Q: What does DFT-r2SCAN give for Ru4NiCu3Al8 [Amm2, #38] (+1% equibiaxial strain in (010))?
A: The atomic volume is 13 Å3/atom.

Task: estimate the DFT-r2SCAN result for V5W2 [R-3m].
Answer: atomic volume 14 Å3/atom